Calculated properties

Task: estimate the WC+SOC result for a sheet of TiSnSSe3.
Answer: electronic DOS in a window of about ±0.2 eV centered on the Fermi energy 0.221 states/eV per atom

Q: What does PET-OMat-S (machine-learned potential) give for Cd4ZnS2Te3 (R3m)?
A: The B0 is 41 GPa.